Computed values

Formula & Symmetry & Case & Method & Remark & Result \\
\hline
RuNi3Al4 & P4/mmm & (110) surface, 4.2 Å film & r²SCAN & - & surface energy 2.0 J m⁻² \\
LaIrSn & P31m & zinc substituting for tin (Zn$_{Sn}$), 1 in 9 & r2SCAN+SOC & - & D(E) averaged from about 0.4 eV below to about 0.4 eV above E$_{F}$ 0.585 states/eV per atom \\
Sc$_{6}$RuGa$_{2}$ & P$\bar{6}$2m & (10$\bar{1}$0) face, 6.6 Å film & HSE06 & - & workfunction 3.4 eV \\
TaRuRhNi & Pmmm & platinum substituting for ruthenium (Pt$_{Ru}$), 1 in 8 & optB88-vdW & doubtful: it includes the strain energy of another functional's geometry & substitutional energy -0.9 eV \\
IrCo5Ni & I4mm & (100) surface, 6.3 Å film & r²SCAN & - & net spin moment 1.6 μ_B/atom \\
Fr$_{2}$PoCl$_{4}$Br$_{2}$ & I4/mmm & (100) face, 7.7 Å film & HSE12 & - & calculated band gap 4.4 eV \\
Nb$_{2}$CSb & R$\bar{3}$m & - & HSE06 & - & D(E) averaged from about 0.2 eV below to about 0.2 eV above E$_{F}$ 0.582 states/eV per atom; average electron speed at the Fermi level 4.954 10⁵ m/s \\
RuPt$_{14}$Pd & P4/mmm & neutral platinum vacancy defect (Vac$_{Pt}$) (site 1 of 5), 32-atom cell, from the pure elements & PET-OMat-S (machine-learned potential) & - & defect formation energy 0.5 eV \\
VNi7 & Fm-3m & neutral Ni vacancy (next to 12 Ni), 32-atom cell & PBEsol+DMFT & - & largest long-lived d-shell local moment in the paramagnetic state 0.405 μB; maximum instantaneous local moment of a d shell 1.953 μB \\
Mg$_{5}$S$_{3}$TeSe & Imm2 & - & TASK & doubtful & effective mass of electrons 0.38 m₀ \\
TiCo4Cu & F-43m & neutral Ti-on-Cu antisite, 24-atom cell & PBEsol & - & D(E) averaged from about 0.4 eV below to about 0.4 eV above E$_{F}$ 1.251 states/eV per atom; near-E$_{F}$ spin polarization -41.40 %; total spin magnetic moment of the cell 12.48 μB; largest single-site spin moment (m$_{max}$) 0.951 μB \\
CsYMnBr$_{6}$ & P312 & - & LDA+U+SOC & - & effective mass of electrons 0.61 m₀ \\